{"compound": "InP (F-43m) with 6.25% of the P atoms replaced by Sn (1.2×10²¹ cm⁻³)", "system": "regular array of uncharged dopant atoms, r2SCAN+rVV10-optimized cell of the undoped host, spin-orbit effects omitted", "method": "LAK on r²SCAN geometries", "remark": "not checked against measurements; its carriers are neither clearly free nor bound; the valence band edge is ill-defined", "calculated mean energy of the Sn p level in the gap above the valence band edge [eV]": 0.01, "calculated Sn-p impurity band bottom relative to E_V [eV]": -0.21, "calculated top of the tin p in-gap level with respect to the valence-band top [eV]": 0.27, "occupation of the in-gap Sn p state [%]": 98, "Sn share of the in-gap Sn p level [%]": 30}